Simulation summary

Se4 Ti1 Zr1 (P2/m, No. 10) was studied in optB88-vdW, where its N(E) within ~0.4 eV of E_F equals 0.286 states/eV per atom. Within HSE06, As_Sb⁰ (site 3 of 3) in Al7 As4 Sb3 (Cm, No. 8) (pure-element reservoirs, 28-atom supercell) is found to have a formation enthalpy of -0.68 eV. Within r2SCAN, the (100) surface of SnGe2 (Imma) (8.4 Å film, hydrogen-capped) is found to have a centre-to-centre vertical distance between the film's highest and lowest atoms other than hydrogen of 6.511 Å and a shortest distance between non-H atoms of 2.441 Å. The (11-20) surface of P1 Sb1 Zr2 (P6_3/mmc, No. 194) (3.8 Å thick film) was studied in BEEF-vdW, where its work function φ equals 4.76 eV. Within MS1, the (100) surface of Sc2CuGa2 (P4/mbm) (12.9 Å film) is found to have a work function φ of 3.36 eV. Within rev-vdW-DF2, Mo1 S2 Se1 Te1 V1 (Pm, No. 6) is found to have a mass per unit volume of 5.758 g/cm3, an average nearest-neighbor distance of 2.456 Å, a cell parameter a of 5.696 Å, a b lattice parameter of 3.296 Å, a lattice constant c of 12.93 Å and an interaxial angle β in the conventional cell of 97.04 degrees. Within MACE-MPA-0 (machine-learned potential), Zn substituting for Ag (5-fold site) in La2Ag3InAl4 (P-4m2) (1 in 12) is found to have a substitution energy E_sub of -0.16 eV. BaCaZn (P4/nmm) was studied in HSEsol, where its N(E) within ~0.2 eV of E_F equals 0.807 states/eV per atom. Within r²SCAN+D3(BJ), the (110) surface of Ba1 Ga1 O5 Ta1 (C2/c, No. 15) (10.7 Å thick film) is found to have a calculated minimum direct energy gap of 4.292 eV. The (110) surface of Au1 Mg2 Sn1 (P4/mmm, No. 123) (13.8 Å thick film) was studied in r²SCAN+rVV10 (remark: doubtful: it includes the strain energy of another functional's geometry), where its surface energy per unit area equals 0.87 J m⁻². Within LMBJ, Ir_Si in wurtzite SiC (doped with 4.17% iridium) is found to have a total spin magnetic moment of the cell of 1 μ_B and a maximum site-projected spin moment of 0.404 μ_B. Pd_Cu⁰ (site 2 of 2) in Cu4 Pd1 Y5 (P4/mmm, No. 123) (supercell of 40 atoms) was studied in r2SCAN, where its mean outward NN displacement Δr around the defect equals -0.001 Å and its largest displacement of a host atom equals 0.027 Å.